## amorphous HfO2 with 6.7 OH per nm², reaction O-H* + Hf(NMe2)4 → O-Hf(NMe2)3* + HNMe2 (Hf(NMe2)4 = tetrakis(dimethylamido)hafnium) at a full inhibitor layer of butanethiol (bound by BuSH + OH* → C4H9S* + H2O; 3.3 per nm²), less one molecule per cell,, 1.19 nm² cell
r2SCAN+rVV10 results
remark: not checked against measurements; an unconfirmed saddle; one patch of a glass that a learned potential made
transition-state energy (relative to the separated reactants): -1.10 eV
shift of the transition-state energy by the inhibitor (inhibited less uninhibited surface, each at its best site): 0.95 eV

## amorphous SiO2 with 4.1 OH per nm², reaction [C2H3O2]* + WCl5 → Cl* + [C2H3O2]WCl4 at a full inhibitor layer of acetic acid (bound by AcOH + OH* → C2H3O2* + H2O; 3.4 per nm²), 1.45 nm² cell
rev-vdW-DF2//r2SCAN+rVV10 results
remark: not checked against measurements; an unconfirmed saddle; one patch of a glass that a learned potential made; the slab has a lower form
transition-state energy (relative to the separated reactants): 0.62 eV
activation barrier (from the adsorbed state): 1.70 eV

## amorphous InGaZnO4 with 6.9 OH per nm², reaction O-GaEt2* + H2O → O-GaEt(OH)* + C2H6 (co-reactant's ligand exchange; following O-H* + GaEt3 → O-GaEt2* + C2H6; the grafted Ga is bonded to two O of the surface), 1.16 nm² cell
RPBE//r2SCAN+rVV10 results
remark: r2SCAN+rVV10 missed its lab check on barriers; a lower path may exist; one patch of a glass that a learned potential made
transition-state energy (relative to the separated reactants): 0.97 eV
reverse barrier (from the adsorbed products): 1.89 eV

## a-Al2O3 slab with 7.2 surface OH per nm², reaction O-H* + HfCpCl3 → O-HfCl3* + CpH (HfCpCl3 = trichloro(cyclopentadienyl)hafnium), 1.11 nm² supercell
r2SCAN+rVV10 results
remark: this method missed its lab check on barriers; a higher saddle may lie on the way; one patch of a glass that a learned potential made; other bonds change too; the slab has a lower form
transition-state energy (relative to the separated reactants): -0.72 eV

## amorphous Si3N4, surface groups: 4.3 NH2/nm² + 4.3 NH/nm², reaction N-H* + WCl5 → N-WCl4* + HCl at a full inhibitor layer of acetic acid (bound by AcOH + NH2* → C2H3O2* + NH3; 4.3 per nm²), less one molecule per cell,, 1.16 nm² supercell
rev-vdW-DF2//r2SCAN+rVV10 results
remark: not checked against measurements; an unconfirmed saddle; its edge-sharing tetrahedra may be unusually reactive; one patch of a glass that a learned potential made; the slab has a lower form
transition-state energy (relative to the separated reactants): 0.37 eV
activation barrier (from the adsorbed state): 1.48 eV
shift of the transition-state energy by the inhibitor (inhibited less uninhibited surface, each at its best site): 1.68 eV

## bare tungsten(110), reaction Mo(NMe2)4 → C8H23MoN4* + H* (by C-H scission; Mo(NMe2)4 = tetrakis(dimethylamido)molybdenum) at a full inhibitor layer of acetic acid (bound by AcOH → C2H3O2* + ½ H2; 7.4 per nm²), 1.48 nm² supercell
rev-vdW-DF2//r2SCAN+rVV10 results
remark: not checked against measurements; from a constrained structure, not a true saddle; the inhibitors move aside, over an unknown barrier
transition-state energy (relative to the separated reactants): 4.47 eV
activation barrier (from the adsorbed state): 4.94 eV
shift of the transition-state energy by the inhibitor (inhibited less uninhibited surface, each at its best site): 8.29 eV

## bare Co(0001), reaction MoOF4 → MoF4* + O*, 0.84 nm² cell
r2SCAN+rVV10 results
remark: this method missed its lab check on barriers; a higher saddle may lie on the way; a lower path may exist; a structure isn't fully relaxed
transition-state energy (relative to the separated reactants): -1.05 eV

## bare copper(111), reaction [C8H17S]* + HfCl4 → Cl* + [C8H17S]HfCl3 at a full inhibitor layer of 1-octanethiol (bound by OctSH → C8H17S* + ½ H2; 6.1 per nm²), 1.48 nm² supercell
r2SCAN+rVV10 results
remark: not checked against measurements; from a constrained structure, not a true saddle
transition-state energy (relative to the separated reactants): 3.44 eV
activation barrier (from the adsorbed state): 3.73 eV

## amorphous SiOCN (hydrogen content 11 at.%, cell composition Si40O40N18C10H14), reaction Si-O + H2 → Si-H + H-O of one molecule with one Si-O bond, mean value for 3 representative bonds
r2SCAN on r2SCAN+rVV10 geometries results
remark: barely checked against measurements; the glass is a bond-switching model; probably about 0.2 eV too low, to judge by coupled cluster on molecules; at some sites the attacked bond doesn't fully break
transition-state energy (relative to the free gas and the empty glass): 2.91 eV
activation barrier (from the molecule's lowest state beside the bond): 2.82 eV

## bare ruthenium(0001), reaction RuCp2 → C10H9Ru* + H* (by C-H scission; RuCp2 = bis(cyclopentadienyl)ruthenium) at a full inhibitor layer of trimethoxy(propyl)silane (bound by Si(nPr)(OMe)3 → SiC6H15O3* + ½ H2; 1.9 per nm²), less one molecule per cell,, 1.57 nm² supercell
rev-vdW-DF2//r2SCAN+rVV10 results
remark: not checked against measurements; the top may be a constrained point on the way into the layer
transition-state energy (relative to the separated reactants): -0.22 eV
shift of the transition-state energy by the inhibitor (inhibited less uninhibited surface, each at its best site): 1.50 eV

## clean TiN(100) surface, reaction Ru(chd)(CO)3 → C9H7O3Ru* + H* (by C-H scission, on the surface's metal atoms; Ru(chd)(CO)3 = tricarbonyl(1,3-cyclohexadiene)ruthenium) at a full inhibitor layer of pyridine (bound by pyridine → C5H4N* + ½ H2; 4.5 per nm²), 1.78 nm² supercell
optB88-vdW//r2SCAN+rVV10 results
remark: not checked against measurements; from a constrained structure, not a true saddle
transition-state energy (relative to the separated reactants): 2.98 eV
shift of the transition-state energy by the inhibitor (inhibited less uninhibited surface, each at its best site): 3.15 eV

## La2Si2O7 in the amorphous state, reaction Si-O + H2O → Si-OH + H-O of one molecule with one Si-O bond, at one 1.62 Å bond selected for low product energy, attacked Si coordinated by 4 O, leaving O by 1 Si and 2 La, its other bonds at 100° and 145° to the breaking bond
r2SCAN+rVV10 results
remark: barely checked against measurements; a learned potential made the glass; other bonds change too; probably about 0.2 eV too low, to judge by coupled cluster on molecules; the search is unsure in glasses with a metal; a higher saddle may lie on the way
transition-state energy (relative to the free gas and the empty glass): 0.56 eV